the second intermediate in the aqueous cleavage of the Ta-O bond of TaO(OH)2-OTaO(OH)2 (a cluster model of Ta2O5) by HF2⁻, 4 further explicit waters, etchant at 1 mol/L, a path on which the metal first binds the new group; at this point: with the bond whole and a new group other than water on the metal / B3LYP-D4/C-PCM / tantalum–oxygen separation along the bond to the leaving group 1.884 angstrom
TS2 for Ta–O cleavage in TaO(OH)2-OTaO(OH)2 (Ta2O5 cluster model) by F⁻ in water, no further explicit waters, etchant at 1 mol/L, a path on which the metal first binds the new group; at this point: Ta-O breaks / B3LYP-D4/C-PCM / tantalum–oxygen separation along the bond to the leaving group 3.196 angstrom / absolute value of the imaginary frequency 60 1/cm